We ran PET-OMat-S (machine-learned potential) on SrPtAgGa2 in P4/nmm and found that its Voigt–Reuss–Hill shear modulus is 15.70 GPa, its E_VRH is 43.92 GPa, its elastic stiffness coefficient c11 is 110.7 GPa, its elastic stiffness coefficient c12 is 37.74 GPa, its elastic stiffness coefficient c13 is 67.50 GPa and its elastic stiffness coefficient c33 is 86.14 GPa.
We ran PET-OMat-S (machine-learned potential) on MgAgCuIn in F-43m and found that its Voigt–Reuss–Hill shear modulus is 18.29 GPa, its E_VRH is 50.80 GPa, its elastic stiffness coefficient c11 is 80.94 GPa, its elastic stiffness coefficient c12 is 73.81 GPa, its elastic stiffness coefficient c44 is 45.31 GPa and its Voigt-Reuss-Hill Poisson ratio ν_VRH is 0.389.
When BaCa3Zn2N2Sb2 in Pm is calculated with MACE-MPA-0 (machine-learned potential), the Voigt–Reuss–Hill shear modulus is 20.76 GPa, the E_VRH is 53.69 GPa, the frequency of the highest optical mode at Γ in the computed cell is 555.0 cm^-1, the energy of mixing ΔE_mix (reference states: Ca2ZnNSb and Ba2ZnNSb, both in space group P21/m) is 17.43 meV/atom, the Voigt-Reuss-Hill Poisson ratio ν_VRH is 0.293 and the polycrystalline longitudinal elastic wave velocity vl is 3.921 km/s.
We ran PET-OMat-S (machine-learned potential) on Cd2ZnHg3S5Te in P1 and found that its Voigt–Reuss–Hill shear modulus is 17.33 GPa, its E_VRH is 46.57 GPa, its frequency of the highest optical mode at Γ in the computed cell is 282.4 cm^-1, its energy of mixing ΔE_mix (reference states: Cd2Zn4S5Te and Cd2Hg4S5Te, both in space group P3) is -0.143 meV/atom, its Voigt-Reuss-Hill Poisson ratio ν_VRH is 0.344 and its polycrystalline longitudinal elastic wave velocity vl is 3.463 km/s.
We ran PET-OMAD-S (machine-learned potential) on Ti4Rh4As3P in P-43m and found that its Voigt–Reuss–Hill shear modulus is 57.96 GPa, its E_VRH is 155.8 GPa, its frequency of the highest optical mode at Γ in the computed cell is 320.8 cm^-1, its energy of mixing ΔE_mix (reference states: TiRhAs and TiRhP, both in space group F-43m) is 2.081 meV/atom, its Voigt-Reuss-Hill Poisson ratio ν_VRH is 0.344 and its polycrystalline longitudinal elastic wave velocity vl is 5.764 km/s.
When ScAu5 in P-62m is calculated with PET-OMAD-S (machine-learned potential), the Voigt–Reuss–Hill shear modulus is 39.90 GPa, the E_VRH is 109.7 GPa, the elastic stiffness coefficient c11 is 212.2 GPa, the elastic stiffness coefficient c12 is 133.4 GPa, the elastic stiffness coefficient c13 is 105.2 GPa and the elastic stiffness coefficient c33 is 202.5 GPa.
We ran MACE-MPA-0 (machine-learned potential) on YAlCO in R-3m and found that its Voigt–Reuss–Hill shear modulus is 90.07 GPa, its E_VRH is 226.6 GPa, its elastic stiffness coefficient c11 is 278.4 GPa, its elastic stiffness coefficient c12 is 97.97 GPa, its elastic stiffness coefficient c13 is 96.64 GPa and its elastic stiffness coefficient c33 is 263.3 GPa.
When Hf6Zr2C4N in C2/m is calculated with PET-MAD-S 1.6 (machine-learned potential), the Voigt–Reuss–Hill shear modulus is 109.8 GPa, the E_VRH is 262.3 GPa, the frequency of the highest optical mode at Γ in the computed cell is 628.3 cm^-1, the energy of mixing ΔE_mix (reference states: Hf8C4N and Zr8C4N, both in space group R-3m) is -0.729 meV/atom, the Voigt-Reuss-Hill Poisson ratio ν_VRH is 0.194 and the polycrystalline longitudinal elastic wave velocity vl is 5.120 km/s.
When PbCdSn2Te4 in C2/m is calculated with GGA-PBEsol, the Voigt–Reuss–Hill shear modulus is 20.15 GPa, the E_VRH is 52.99 GPa, the Voigt-Reuss-Hill Poisson ratio ν_VRH is 0.315, the polycrystalline longitudinal elastic wave velocity vl is 3.208 km/s, the polycrystalline shear wave velocity is 1.668 km/s and the elastic Debye temperature θD is 177.7 K.
We ran r²SCAN on Mg3HgTeSe3 in R3m and found that its Voigt–Reuss–Hill shear modulus is 15.78 GPa, its E_VRH is 42.51 GPa, its energy of mixing ΔE_mix (reference states: Mg3HgTe4 and Mg3HgSe4, both in space group P-43m) is 13.16 meV/atom, its Voigt-Reuss-Hill Poisson ratio ν_VRH is 0.347, its polycrystalline longitudinal elastic wave velocity vl is 3.819 km/s and its polycrystalline shear wave velocity is 1.848 km/s.
We ran SevenNet-l3i5 (machine-learned potential) on MgSn2Pb2Se5 in Cm and found that its Voigt–Reuss–Hill shear modulus is 20.44 GPa, its E_VRH is 52.88 GPa, its frequency of the highest optical mode at Γ in the computed cell is 186.2 cm^-1, its energy of mixing ΔE_mix (reference states: MgPb4Se5 and MgSn4Se5, both in space group C2/m) is 1.166 meV/atom, its Voigt-Reuss-Hill Poisson ratio ν_VRH is 0.294 and its polycrystalline longitudinal elastic wave velocity vl is 3.292 km/s.
When Ti2TaSi2 in P4/mbm is calculated with PET-MAD-S 1.6 (machine-learned potential), the Voigt–Reuss–Hill shear modulus is 104.8 GPa, the E_VRH is 253.4 GPa, the elastic stiffness coefficient c11 is 328.7 GPa, the elastic stiffness coefficient c12 is 81.61 GPa, the elastic stiffness coefficient c13 is 79.02 GPa and the elastic stiffness coefficient c33 is 203.5 GPa.
We ran PET-OMat-S (machine-learned potential) on TaCo4Ga3 in I4/mmm and found that its Voigt–Reuss–Hill shear modulus is 73.00 GPa, its E_VRH is 191.5 GPa, its elastic stiffness coefficient c11 is 287.4 GPa, its elastic stiffness coefficient c12 is 80.99 GPa, its elastic stiffness coefficient c13 is 140.4 GPa and its elastic stiffness coefficient c33 is 225.6 GPa.
When TiCoAs in Pnma is calculated with SevenNet-l3i5 (machine-learned potential), the Voigt–Reuss–Hill shear modulus is 54.69 GPa, the E_VRH is 146.1 GPa, the Voigt-Reuss-Hill Poisson ratio ν_VRH is 0.336, the polycrystalline longitudinal elastic wave velocity vl is 5.480 km/s, the polycrystalline shear wave velocity is 2.725 km/s and the elastic Debye temperature θD is 380.9 K.
We ran PET-OMat-S (machine-learned potential) on MnFe3Ni6 in P2_1/m and found that its Voigt–Reuss–Hill shear modulus is 82.20 GPa, its E_VRH is 212.4 GPa, its Voigt-Reuss-Hill Poisson ratio ν_VRH is 0.292, its polycrystalline longitudinal elastic wave velocity vl is 5.750 km/s, its polycrystalline shear wave velocity is 3.117 km/s and its elastic Debye temperature θD is 461.8 K.
We ran MACE-MPA-0 (machine-learned potential) on Mg2Ni4C in I4_1/amd and found that its Voigt–Reuss–Hill shear modulus is 64.98 GPa, its E_VRH is 166.5 GPa, its elastic stiffness coefficient c11 is 251.2 GPa, its elastic stiffness coefficient c12 is 82.07 GPa, its elastic stiffness coefficient c13 is 80.88 GPa and its elastic stiffness coefficient c33 is 169.4 GPa.
When Ag2SnS2Se in Cmc2_1 is calculated with PET-MAD-S 1.6 (machine-learned potential), the Voigt–Reuss–Hill shear modulus is 9.09 GPa, the E_VRH is 25.58 GPa, the Voigt-Reuss-Hill Poisson ratio ν_VRH is 0.408, the polycrystalline longitudinal elastic wave velocity vl is 3.362 km/s, the polycrystalline shear wave velocity is 1.327 km/s and the elastic Debye temperature θD is 151.9 K.
When Ta3Pd2 in I4/mmm is calculated with EAM (force field), the Voigt–Reuss–Hill shear modulus is 50.52 GPa, the E_VRH is 138.0 GPa, the elastic stiffness coefficient c11 is 206.7 GPa, the elastic stiffness coefficient c12 is 156.0 GPa, the elastic stiffness coefficient c13 is 155.5 GPa and the elastic stiffness coefficient c33 is 196.6 GPa.
When Mg2Pd3Sb in P-3m1 is calculated with PET-OMat-S (machine-learned potential), the Voigt–Reuss–Hill shear modulus is 29.01 GPa, the E_VRH is 79.41 GPa, the elastic stiffness coefficient c11 is 158.0 GPa, the elastic stiffness coefficient c12 is 76.94 GPa, the elastic stiffness coefficient c13 is 66.77 GPa and the elastic stiffness coefficient c33 is 171.7 GPa.
We ran SevenNet-l3i5 (machine-learned potential) on La3SeO3 in R-3 and found that its Voigt–Reuss–Hill shear modulus is 35.60 GPa, its E_VRH is 92.49 GPa, its elastic stiffness coefficient c11 is 128.6 GPa, its elastic stiffness coefficient c12 is 64.72 GPa, its elastic stiffness coefficient c13 is 45.06 GPa and its elastic stiffness coefficient c33 is 125.2 GPa.
We ran MACE-MPA-0 (machine-learned potential) on Ta3NbV2N3 in P1 and found that its Voigt–Reuss–Hill shear modulus is 99.05 GPa, its E_VRH is 264.0 GPa, its frequency of the highest optical mode at Γ in the computed cell is 575.6 cm^-1, its energy of mixing ΔE_mix (reference states: TaNbN and TaVN, both in space group Cm) is 11.47 meV/atom, its Voigt-Reuss-Hill Poisson ratio ν_VRH is 0.332 and its polycrystalline longitudinal elastic wave velocity vl is 5.900 km/s.
We ran MACE-MPA-0+D3(BJ) (machine-learned potential) on ScSiSe3 in R-3 and found that its Voigt–Reuss–Hill shear modulus is 23.90 GPa, its E_VRH is 58.33 GPa, its elastic stiffness coefficient c11 is 104.8 GPa, its elastic stiffness coefficient c12 is 26.39 GPa, its elastic stiffness coefficient c13 is 13.13 GPa and its elastic stiffness coefficient c33 is 38.57 GPa.
We ran GGA-PBEsol on Fr2PdBr6 in Fm-3m and found that its Voigt–Reuss–Hill shear modulus is 5.86 GPa, its E_VRH is 14.83 GPa, its elastic stiffness coefficient c11 is 16.34 GPa, its elastic stiffness coefficient c12 is 7.67 GPa and its elastic stiffness coefficient c44 is 7.16 GPa.
We ran PBE0 on CsTiTe2 in C2/c and found that its Voigt–Reuss–Hill shear modulus is 5.56 GPa, its E_VRH is 14.27 GPa, its largest atomic spin magnetic moment is 0.999 Bohr magnetons, its Voigt-Reuss-Hill Poisson ratio ν_VRH is 0.283, its polycrystalline longitudinal elastic wave velocity vl is 2.095 km/s and its polycrystalline shear wave velocity is 1.152 km/s.
When La5NO2SeS3 in Cm is calculated with SevenNet-0 (machine-learned potential), the Voigt–Reuss–Hill shear modulus is 31.39 GPa, the E_VRH is 81.18 GPa, the frequency of the highest optical mode at Γ in the computed cell is 472.2 cm^-1, the energy of mixing ΔE_mix (reference states: La5NO2S4 and La5NO2Se4, both in space group C2/m) is 6.778 meV/atom, the Voigt-Reuss-Hill Poisson ratio ν_VRH is 0.293 and the polycrystalline longitudinal elastic wave velocity vl is 4.384 km/s.
We ran MACE-MPA-0 (machine-learned potential) on In4TiVF2Cl8 in I4/mmm and found that its Voigt–Reuss–Hill shear modulus is 9.16 GPa, its E_VRH is 23.21 GPa, its frequency of the highest optical mode at Γ in the computed cell is 525.3 cm^-1, its energy of mixing ΔE_mix (reference states: In2TiFCl4 and In2VFCl4, both in space group P4/mmm) is -38.66 meV/atom, its Voigt-Reuss-Hill Poisson ratio ν_VRH is 0.267 and its polycrystalline longitudinal elastic wave velocity vl is 2.956 km/s.
When Sr4SiGe3F4 in Pm is calculated with PET-MAD-S 1.6+D3(BJ) (machine-learned potential), the Voigt–Reuss–Hill shear modulus is 36.87 GPa, the E_VRH is 92.49 GPa, the frequency of the highest optical mode at Γ in the computed cell is 334.4 cm^-1, the energy of mixing ΔE_mix (reference states: SrGeF and SrSiF, both in space group R-3m) is 1.384 meV/atom, the Voigt-Reuss-Hill Poisson ratio ν_VRH is 0.255 and the polycrystalline longitudinal elastic wave velocity vl is 4.943 km/s.
We ran SevenNet-l3i5 (machine-learned potential) on MgAg8Sn2 in C2/m and found that its Voigt–Reuss–Hill shear modulus is 12.20 GPa, its E_VRH is 34.82 GPa, its Voigt-Reuss-Hill Poisson ratio ν_VRH is 0.427, its polycrystalline longitudinal elastic wave velocity vl is 3.300 km/s, its polycrystalline shear wave velocity is 1.177 km/s and its elastic Debye temperature θD is 148.5 K.
When Sc2TiSnN in P4/mmm is calculated with SevenNet-l3i5 (machine-learned potential), the Voigt–Reuss–Hill shear modulus is 62.84 GPa, the E_VRH is 157.4 GPa, the elastic stiffness coefficient c11 is 206.2 GPa, the elastic stiffness coefficient c12 is 40.62 GPa, the elastic stiffness coefficient c13 is 56.43 GPa and the elastic stiffness coefficient c33 is 238.8 GPa.
We ran SevenNet-l3i5 (machine-learned potential) on CdHgZn3Se5 in Imm2 and found that its Voigt–Reuss–Hill shear modulus is 17.31 GPa, its E_VRH is 46.57 GPa, its Voigt-Reuss-Hill Poisson ratio ν_VRH is 0.345, its polycrystalline longitudinal elastic wave velocity vl is 3.577 km/s, its polycrystalline shear wave velocity is 1.739 km/s and its elastic Debye temperature θD is 195.8 K.
When CdHg2ZnS4 in P3m1 is calculated with GGA-PBEsol, the Voigt–Reuss–Hill shear modulus is 18.69 GPa, the E_VRH is 51.02 GPa, the elastic stiffness coefficient c11 is 85.11 GPa, the elastic stiffness coefficient c12 is 50.93 GPa, the elastic stiffness coefficient c13 is 46.51 GPa and the elastic stiffness coefficient c33 is 112.3 GPa.
We ran PET-OMAD-S (machine-learned potential) on CaCu2Si in P63/mmc and found that its Voigt–Reuss–Hill shear modulus is 41.53 GPa, its E_VRH is 102.9 GPa, its elastic stiffness coefficient c11 is 193.5 GPa, its elastic stiffness coefficient c12 is 52.75 GPa, its elastic stiffness coefficient c13 is 16.21 GPa and its elastic stiffness coefficient c33 is 89.42 GPa.